Hf(NEtMe)4 adsorbed on bare Pd(111), intact molecule, surface coverage 0.61 nm^-2 by rev-vdW-DF2 (remark: the same calculation in r2SCAN+rVV10 missed its lab check) → E_slab+ads − E_slab − E_ads,free -3.00 eV